Calculations on AgCuAs2Se2 in Pmn21 with DFT (PBE) yield a density of states N(E) averaged over approximately E_F ± 0.4 eV of 0.156 states/eV per atom.
Calculations on GeHf₂O₆ in C2 with AM05 (remark: doubtful: it includes the strain energy of another functional's geometry) yield a ΔE_f of -2.7 eV/atom.
Calculations on TaNbW2 in Pmmm with DFT (PBEsol) yield a density of states N(E) averaged over approximately E_F ± 0.2 eV of 0.715 states/eV per atom, a Fermi-surface average of v_F of 6.445 10⁵ m/s, a Voigt–Reuss–Hill shear modulus of 82.05 GPa, a Young's modulus (Voigt–Reuss–Hill average) of 223.0 GPa, a VRH Poisson's ratio of 0.359 and a polycrystalline longitudinal elastic wave velocity v_l of 4.803 km/s.
With DFT (PBE), we obtain for tetragonal zirconia (under biaxial strain of +1.5% in the (110) plane) a lowest q = 0 optical phonon frequency ν_opt (minus sign if imaginary) of 45.24 cm-1, a mean electronic dielectric constant ε_∞ of 5.453 and a polarization-averaged long-wavelength refractive index of 2.335. As measured, ZrO2 (tetragonal, P42/nmc) has a refractive index of 2.05 (film, visible region, approximate). As measured, unstrained ZrO2 (tetragonal, P42/nmc) has an electronic permittivity of 4.9 (orientation average).
Calculations on SrMnGe₂O₇ in Cmcm with PBE+U yield a total magnetic moment per atom of 0.0 μB per atom.
With DFT (PBE), we obtain for CoRh₂CuAl₈ in Cmmm (under biaxial strain of -2% in the (100) plane) a density of states N(E) averaged over approximately E_F ± 0.4 eV of 0.429 states/eV per atom, a strain energy per atom of 9.533 meV/atom and a mean in-plane stress σ_∥ (positive = tensile) of -4.719 GPa.
With rVV10, we obtain for MoCrSe₆ in Pm (pressure: 1.5 GPa) a V/N of 27 Å³/atom.
With SevenNet-l3i5 (machine-learned potential), we obtain for TaMoC₂ in Pmm2 a Voigt–Reuss–Hill shear modulus of 151.4 GPa, a Young's modulus (Voigt–Reuss–Hill average) of 373.3 GPa, a VRH Poisson's ratio of 0.233, a polycrystalline longitudinal elastic wave velocity v_l of 6.168 km/s, an isotropic aggregate V_S of 3.639 km/s and a Debye temperature from elastic wave velocities of 541.0 K.